r2SCAN run on Ca2NiPtP2 (Pmc21) finished: Im ε_inter at ħω = 0.5 eV = 1.7, Im ε_inter at ħω = 0.75 eV = 1.3, Im ε_inter at ħω = 1 eV = 11, Im ε_inter at ħω = 1.25 eV = 20, Im ε_inter at ħω = 1.5 eV = 20, Im ε_inter at ħω = 2 eV = 18